First-principles data

| Compound | Symmetry | Case | Functional | Remark | Result |
|---|---|---|---|---|---|
| vapor-phase ligand metathesis of In(CH₃)₃ with SiH₂Cl₂ giving In(CH₃)₂Cl and SiH₂ClCH₃ | - | - | ωB97X-D3(BJ) | - | entropy of the singlet transition state relative to the separated reactants at 298 K and 1 bar -192.2 J/(mol K); zero-point energy correction to the activation enthalpy from separated reactants (singlet pathway) 7.8 kJ/mol |
| clean Cu(111) | - | reaction [C4H9O3P]H* + Hf(NEtMe)4 → [C4H9O3P]Hf(NEtMe)3* + HNEtMe (Hf(NEtMe)4 = tetrakis(ethylmethylamido)hafnium) at a full inhibitor layer of butylphosphonic acid (bound by BuPO3H2 → PC4H10O3* + ½ H2; 5.4 per nm²), less one molecule per cell,, surface cell area 1.48 nm² | r2SCAN+rVV10 | not checked against measurements; an unconfirmed saddle; the reference layer relaxed to a lower form | transition-state energy relative to the separated reactants 0.86 eV; reaction barrier from the adsorbed state 1.49 eV |
| sinoite (Si₂N₂O) | - | Al–H defect pair (Al_{Si}–Hᵢ), charge 0, C1 symmetry, local vibrational mode: the 2nd highest of 2, mostly of atoms other than the defect's H, in a phonon gap | r²SCAN | its lab check passed, but had no case like this; may lie within the host's longitudinal optical band | ω_harm 813 cm⁻¹; ν̃_harm (¹⁴N → ¹⁵N at an N 1.03 Å from the defect H) 797 cm⁻¹ |
| cleavage of fluorine from surface-bound CH₃F, with CH₃ and F both staying adsorbed, on C54-TiSi₂(111) terminated by silicon | - | - | harmonic transition-state theory on rev-vdW-DF2 | this method missed its lab check on barriers | lg(k_fwd/s⁻¹) at 200 °C 4.0; lg(k_fwd/s⁻¹) at 300 °C 5.5; lg(k_fwd/s⁻¹) at 400 °C 6.5; log10 kb (s⁻¹ per site, unit coverages) at 300 °C -8.6; log10 of the probability of reaction per surface impingement from the gas at 300 °C -7.0 |
| Al(CH₃CH(CH₂)CH₃)Cl₂ adsorbed on Al/Co-terminated CoAl(110) | - | - | r2SCAN+rVV10//rev-vdW-DF2 | the same calculation in rev-vdW-DF2 missed its lab check on binding energies; some starts fell apart, so it may be short-lived; the slab's lower magnetic state isn't used | Gibbs adsorption energy within the harmonic approximation at 200 °C and 10 Pa -0.83 eV; Gibbs adsorption energy within the harmonic approximation at 300 °C and 10 Pa -0.55 eV; Gibbs adsorption energy within the harmonic approximation at 400 °C and 10 Pa -0.27 eV |
| the reaction BC* → B* + C* on Al-terminated Al3Ti(110) | - | - | RPBE//rev-vdW-DF2 | the saddle has no imaginary mode on a rigid slab; the surface itself rearranges | barrier height from the adsorbed reactant to the transition state 2.12 eV |
| α-quartz SiO2 | P3221 | Zr on Si's site, charge -1, spin 1/2, about C2 symmetry, nucleus: Si with 4 O at 1.60 to 1.62 Å, 4.96 Å from the atom with the most spin, mean of 2 alike | DD-PBE0 on HSE06 geometries | a lower, rearranged state exists | atomic spin population (Voronoi partitioning) 0.001 electrons |
| 1T-HfS₂ | P3̄m1 | substitutional Al impurity at the Hf site, μi = μi(pure element) for every species | HSE | a lower state may be missing; a hybrid suits this metal reservoir poorly; not checked against measurements | defect formation energy E^f for a mid-gap Fermi level 2.91 eV; energetically most favorable charge state, Fermi level halfway between VBM and CBM -1 e; defect formation energy at the valence band maximum (q = +1) 3.48 eV; defect formation energy at the valence band maximum (q = -1) 3.83 eV |
| 180° polarization domain wall on the (010) plane of orthorhombic Hf₀.₇₅₀Zr₀.₂₅₀O₂ (space group No. 29, Pca2_1) | - | tetragonal pattern carried through the wall, polar layers unshifted, one random solid-solution snapshot, N = 216 sites | LDA on r2SCAN+rVV10 geometries | not checked against measurements | σDW 423 mJ/m²; mean barrier for the wall to move one step, held flat (with oxygen staying in its cation tetrahedron) 47 mJ/m² |
| InGaZnO₄ | P2/m | substitutional Co impurity at the Ga site, Ga and Zn ordered in rows, charge 0, spin 2, about Cs symmetry, nucleus: O with 1 Co at 1.87 Å, 1 Ga at 1.89 Å and 1 Zn at 2.01 Å, 1.87 Å from the atom with the most spin, mean of 2 alike | DD-PBE0 on HSE06 geometries | - | isotropic ¹⁷O HFCC -16.6 MHz; ¹⁷O axial hyperfine parameter b with A∥ = a + 2b -3.33 MHz; quadrupolar coupling constant χ of oxygen-17 4.58 MHz; atomic spin population (Voronoi partitioning) 0.190 electrons |
| SiC | P6₃mc | interstitial Si at the core of the basal 90° Shockley partial dislocation with Si core atoms, 4H polytype, Burgers vector 1/3⟨1-100⟩, line along ⟨11-20⟩, glide plane (0001), core structure: glide set, with the double-period reconstruction, one defect per 12.3 Å of line | r²SCAN | this method missed its lab check in Si | binding energy to the dislocation (positive = attractive) at a Fermi level 0.48 eV above the VBM 3.86 eV; binding energy to the dislocation (positive = attractive) at a Fermi level 2.4 eV above the VBM 5.22 eV |
| aqueous oxidation of the Si-H bond of Si(AsH2)(SiH3)(OH)-H (a cluster model of silicon with arsenic) by H2O2 | - | multistep oxidation in 1 M etchant with 3 extra explicit solvent waters | ωB97M-V/C-PCM//B3LYP-D4 | this method missed its lab check | activation free energy at 25 °C (largest rise from the reactants or any earlier minimum) 131.1 kJ/mol; log10 k (Eyring, per bond, k in s⁻¹, 25 °C, 1 M etchant) -10.2 |
| Ge-Si bond oxidation in SiGe (modeled as a GeH(GeH₃)₂-SiH₃ cluster) by peracetic acid (PAA) in aqueous solution | - | concerted oxidation with 3 additional explicit waters, etchant concentration 1 mol L⁻¹ | ωB97M-V/C-PCM//B3LYP-D4 | this method missed its lab check; the change with temperature is unreliable; ωB97M-V's barriers for Ge and SiGe are far above those from measured etch rates | log10 k (Eyring, per bond, k in s⁻¹, 80 °C, 1 M etchant) -6.9 |
| Si-Cl cleavage by OH⁻(aq) in Si(OH)₃-Cl | - | direct reaction in 1 M etchant without forming an adduct, 3 extra explicit solvent waters | LC-ωPBE-D3(BJ)/SMD//B3LYP-D4 | this method missed its lab check | Gibbs free energy of association of the separated reactants into the reactant complex at 25 °C -23.1 kJ/mol; relative Gibbs energy of the TS at 25 °C (Si-O formation, Si-Cl cleavage and 2 H transfers, separated reactants = 0) 16.3 kJ/mol; ΔG(separated reactants → product complex) at 25 °C -108.4 kJ/mol |
| c-Si | - | interstitial Si, charge -1, spin 1/2, about C2v symmetry, nucleus: Si with 4 Si at 2.35 to 2.36 Å, 6.72 Å from the atom with the most spin, mean of 4 alike | r2SCAN on HSE06 geometries | probably depends on the cell's size; sensitive to the k-mesh; rough, as it's sensitive to the k-mesh; the isotropic part lacks core polarization | Fermi-contact hyperfine coupling a for silicon-29 -6.17 MHz; anisotropic HF interaction constant b for ²⁹Si (defined by A∥ = a + 2b) -0.29 MHz |
| decomposition of surface-bound HN(CH₃)₂ to surface-bound N(CH₃)₂ and hydrogen adatom on Ir(111) | - | - | r2SCAN+rVV10//rev-vdW-DF2 | not checked against measurements | reaction energy with each species adsorbed separately 0.28 eV |
| SiF₃-NHSiH₃ + HCl reaction in water (Si–N bond breaking, silicon nitride cluster model) | - | 1 M pre-complexed etchant, +3 explicit H2O, associative route | ωB97M-V/SMD//B3LYP-D4 | this method missed its lab check | Gibbs free energy of association of the separated reactants into the reactant complex at 25 °C 24.4 kJ/mol; Gibbs free energy change at 25 °C from the separated reactants to transition state 1 (Si-O bond-forming step) 36.3 kJ/mol; free energy of intermediate 1 (adduct) at 25 °C with respect to the separated reactants 31.4 kJ/mol; Gibbs free energy of TS2 (2 H transfers) relative to the separated reactants at 25 °C 39.8 kJ/mol; Gibbs free energy change from the separated reactants to the second intermediate, an adduct, at 25 °C -11.8 kJ/mol; Gibbs energy of the third transition state relative to the separated reactants (Si-Cl forms and Si-N breaks, 25 °C) 39.7 kJ/mol |
| amorphous oxide with a metal composition of In:Ga:Zn = 10:1:1 | - | O atom (bonded to 3 In and 1 Ga; 3.81 Å from the defect) at interstitial H (charge -1; as a hydroxyl; nearest metals Ga at 2.4 Å, In at 2.4 Å, Zn at 2.6 Å, In at 2.8 Å and In at 3.1 Å) | LAK on r2SCAN geometries | such values missed their lab check; a learned potential made the glass; metals trap two of the electrons, and in HSE06 such forms are almost never as stable as charge +1; includes a lasting rearrangement of the glass | electric quadrupole coupling constant C_Q of the O-17 nucleus -2.12 MHz |
| Pca2_1 ZrO₂:Sn with 3.12% Sn on the cation sublattice and 1.56% uncompensated O vacancies on the O sublattice | - | fully relaxed (zero stress), one Zr₃₁SnO₆₃ SQS realization, single ferroelectric domain, Voigt axes 1 ∥ long lattice vector and 3 ∥ P counted from fluorite | HSE | not checked against measurements | e33 piezoelectric coefficient -1.19 C m⁻²; e31 piezoelectric coefficient -2.00 C m⁻²; e32 piezoelectric coefficient -1.86 C m⁻²; e15 piezoelectric coefficient -0.36 C m⁻²; e24 piezoelectric coefficient 0.65 C m⁻² |
| an isolated pair of neutral Fe and Ge atoms | - | lowest electronic state found | scalar-relativistic r2SCAN | - | energy of the next electron configuration found above the lowest at 0.3 Å separation 0.15 eV; energy of the next electron configuration found above the lowest at 0.8 Å separation 0.23 eV; energy of the next electron configuration found above the lowest at 0.9 Å separation 0.11 eV; energy of the next electron configuration found above the lowest at 1 Å separation 0.34 eV; energy of the next electron configuration found above the lowest at 1.1 Å separation 0.23 eV; energy of the next electron configuration found above the lowest at 1.2 Å separation 0.02 eV |
| silicon at a Σ3 (112)[11̄0] symmetrical tilt grain boundary in face-centered cubic rhodium | - | boundary loaded with 1.41 solute atoms per nm² | GGA-PBEsol | the same calculation in r2SCAN missed its lab check | strongest-binding-site segregation energy, relative to the most stable site in bulk Rh (negative if bound) -0.43 eV |
| thermal (plasma-free) ALD of Ru on Ru(0001), Ru(CO)₅ + NH₃ chemistry | - | doses: 10 Pa for 2 s then 100 Pa for 10 s, with 5 s purges | a mean-field microkinetic model on rev-vdW-DF2 (worse than guessing on published processes) | this model missed its lab check; the model has no sink for the precursor's carbon, so any that stays limits growth; unlimited, CVD-like growth from an endless supply of gas, with solid C favoured | net growth per cycle of ruthenium at a deposition temperature of 200 °C 2000 atoms/nm²; net growth per cycle of ruthenium at a deposition temperature of 300 °C 130000 atoms/nm²; net growth per cycle of ruthenium at a deposition temperature of 400 °C 130000 atoms/nm² |
| OH-terminated amorphous HfO₂ (6.7 OH nm⁻²) | - | reaction OH* + PhPO3H2 → C6H6O3P* + H2O (with further changes of bonds; PhPO3H2 = phenylphosphonic acid), 1.19 nm² supercell, gas pressure 10 Pa | transition-state theory on ωB97M-V//r2SCAN+rVV10 | r2SCAN+rVV10 missed its lab check on sticking probabilities; one patch of a glass that a learned potential made; with estimated vibrations | Arrhenius activation energy of the surface reaction starting from the adsorbed state at 250 °C 0.15 eV; lg(k/s⁻¹) for the reaction starting from the adsorbed state, 250 °C 11.0; log10 of the back-reaction rate constant in s⁻¹ at 250 °C 12.8; base-10 logarithm of the reactive sticking coefficient, 250 °C 0.0 |
| polar orthorhombic Hf₀.₅Zr₀.₅O₂ (space group 29) with cation-site Sc at 6.25% and compensating O vacancies on 1.56% of the O sublattice | - | (111) layer biaxially strained by -2%, one Hf₁₅Zr₁₅Sc₂O₆₃ quasirandom cell, no configurational averaging | r2SCAN+rVV10 | - | average effective coordination number of O 3.4; mean interatomic distance from O to its bonded neighbors 2.120 angstrom |
| wurtzite AlN | P63mc | Be on Al's site, charge -1, no free-carrier scattering, 1e20 defects/cm³ | HSE06 (partly with r2SCAN force constants) + T-matrix and Boltzmann transport | the same calculation in r2SCAN missed its lab check on dopants that give free carriers | mean phonon-defect scattering rate at 2 THz (mass perturbation only) 0.049 ns⁻¹; mean phonon-defect scattering rate at 3 THz (mass perturbation only) 0.24 ns⁻¹; mean phonon-defect scattering rate at 4 THz (mass perturbation only) 0.73 ns⁻¹; mean phonon-defect scattering rate at 6 THz (mass perturbation only) 3.6 ns⁻¹; mean phonon-defect scattering rate at 8 THz (mass perturbation only) 20 ns⁻¹; mean phonon-defect scattering rate at 12 THz (mass perturbation only) 73 ns⁻¹ |
| an O vacancy with added 2 F near the interface of amorphous Al2O3 on amorphous In3GaZn2O8 | - | 2.6 Å into the amorphous In3GaZn2O8 from interface 1 | r²SCAN | one site in one model; shallow levels aren't counted | most stable charge state over the full EF range of the a-In₃GaZn₂O₈ bandgap 0.00 e |
| bare W(110) vs. amorphous Si₃N₄ (4.3 nm⁻² NH₂, 4.3 nm⁻² NH) | - | initial uptake of MoCl5 after the inhibitor dichlorodimethylsilane (100 Pa; a layer with a one-molecule gap in each cell wherever it stays), at 10 Pa precursor | transition-state theory on optB88-vdW//r2SCAN+rVV10 (no better than guessing on published processes) | r2SCAN+rVV10 missed its lab check on sticking probabilities; first steps on ideal surfaces, not a film's selectivity; one patch of a glass that a learned potential made; the slab has a lower form; this approach missed its lab check on selectivity; uptake on Si3N4 may be too low; uptake on W(110) may be too high | orders of magnitude by which uptake on W(110) is faster than on Si₃N₄ at 250 °C 4.4; orders of magnitude by which uptake on W(110) is faster than on Si₃N₄ at 400 °C 4.8; orders of magnitude by which uptake on W(110) is faster than on Si₃N₄ at 550 °C 5.0 |
| gaseous BiOCl | - | name: chlorooxobismuth | ωB97X-D3(BJ) | - | harmonic vibrational wavenumber (mode 1 of 3, in increasing order) 182 cm⁻¹; harmonic vibrational wavenumber (mode 2 of 3, in increasing order) 341 cm⁻¹; harmonic vibrational wavenumber (mode 3 of 3, in increasing order) 851 cm⁻¹ |
| non-crystalline SiCN hydrogenated to 39 at.% H (cell formula Si₃₆N₂₂C₂₈H₅₄) | - | one H2O molecule, guest at the saddle point, in the migration bottleneck of one glass model, centred 1.24 Å from the nearest atom before gas insertion, tightest contact H to N 1.76 Å | r2SCAN+rVV10 | the glass is a bond-switching model; for the intact gas, which may also react with the glass | 7th highest harmonic normal-mode frequency of the gas species with the glass network fixed 310 cm⁻¹; 8th highest harmonic normal-mode frequency of the gas species with the glass network fixed 210 cm⁻¹ |
| amorphous oxide with a metal composition of In:Ga:Zn = 5:1:3 | - | O atom (bonded to 3 In; to 3 In and 1 Zn without the defect; 1.94 Å from the defect) at an O vacancy (charge +2; the missing O was bonded to 3 In and 1 Zn; nearest metals Zn at 2.1 Å, In at 2.5 Å, In at 2.8 Å, In at 2.9 Å and Zn at 3.2 Å) | HSE06 on r2SCAN geometries | such values missed their lab check; a learned potential made the glass; includes a lasting rearrangement of the glass | electric quadrupole coupling constant C_Q of the O-17 nucleus 5.86 MHz |
| gaseous YCp2(SiH3) | - | - | PBE0-D3(BJ) | - | dipole moment 4.68 D; HOMO level -5.84 eV; computed ε_LUMO − ε_HOMO 4.16 eV; zero-point vibrational energy 500.0 kJ/mol; absolute entropy at 298 K (standard state) 503 J/(mol K); harmonic ν̃ of the most intense IR band 802 cm⁻¹ |
| the gas-phase silylation NbF5 + SiH2Cl2 → Nb(SiHCl2)F4 + HF | - | - | ωB97X-D3(BJ) | - | r(Nb–Si) for the bond formed in the first product 2.59 angstrom; Nb-Si Mayer BO (bond formed, product 1) 0.93; Hirshfeld partial charge on the Nb atom of the first product 0.94 e; d(H–F) of the new bond in the second product 0.93 angstrom; MBO of the newly formed H–F bond in product 2 0.97 |